AlGaO3 (R3c), biaxially strained by -1% in the (11-20) plane by MACE-MPA-0 (machine-learned potential) → E_strain 2.408 meV per atom, average in-plane stress (σ_xx + σ_yy)/2 (tensile > 0) -4.202 GPa